Computed values

TPSS run on YMn6Sn6 (P6/mmm) finished: volume = 17.3 Å³ per atom
PBE+D3(BJ) run on NbMoS4 (Cm) finished: volume = 17.6 Å³ per atom
r2SCAN run on Zn₃Mg₄O₇ (C2/m, #12) finished: volume = 9.5 Å³ per atom
MACE-MPA-0+D3(BJ) (machine-learned potential) run on W₂S₃Se (Pm, #6) finished: volume = 18.3 Å³ per atom
PET-MAD-S 1.6 (machine-learned potential) run on Li₂ClBr (P3m1, #156) finished: volume = 22.7 Å³ per atom
PBE run on Ti3Co2NiSi3 (Amm2) finished: volume = 13.1 Å³ per atom
r2SCAN run on Lu3Pt3InSn2 (Amm2) finished: volume = 20.8 Å³ per atom
MACE-MPA-0 (machine-learned potential) run on Pt₂Sn₂S₃Se₃Te₂ (Pm, #6) (remark: doubtful: it relaxed to a cell whose proportions differ from the given one's by over 8%) finished: volume = 26.3 Å³ per atom
MACE-MPA-0+D3(BJ) (machine-learned potential) run on In₃ScO₆ (R3, #146) finished: volume = 12.7 Å³ per atom
PET-MAD-S 1.6 (machine-learned potential) run on Ga₃In₂As₅ (C2, #5) finished: volume = 24.9 Å³ per atom
PBE+D3 run on Cu2SeBr (R3m) finished: volume = 21.6 Å³ per atom
PBE run on Ga₂NP (P3m1, #156) finished: volume = 16.1 Å³ per atom